Computed values

We ran r²SCAN on Cu2Pd2Pt (Pm, monoclinic) (remark: doubtful: it includes the strain energy of another functional's geometry) and found that its alloy formation enthalpy from the R-3m parent compounds Pt3Cu2 and Pd3Cu2 is -7.362 meV atom⁻¹.